DFT results

We ran DFT-PBEsol on MgCdZn2O4 (Pm) and found that its excess enthalpy over a mechanical mixture of P3m1 CdZnO2 and P3m1 MgZnO2 is -1.944 meV per atom.
When Mg2CdZn3O6 (P31m) is calculated with WC (remark: doubtful: it includes the strain energy of another functional's geometry), the excess enthalpy over a mechanical mixture of P3m1 CdZnO2 and P3m1 MgZnO2 is -10.56 meV per atom.